An O atom (neighbours Ga at 1.87 Å (which has 4 O), Zn at 2.01 Å (4 O), Zn at 2.08 Å (4 O), In at 2.30 Å (6 O)) in amorphous InGaZnO4 (cooled at 270 K/ps) (defect-free, quenched sample 5, 1 eV broadening, energy scale calibrated to ZnO's measured peak) was studied in r²SCAN with half a core hole (remark: such values missed their lab check; a learned potential made the glass), where its E$_{onset}$ (O K-edge, σ = 0.25 Mb) equals 532.52 eV, its intensity-weighted mean energy of the O K-edge absorption (528–548 eV) equals 538.59 eV and its oxygen K-shell absorption peak energy E$_{p}$ (only peak) equals 535.8 eV.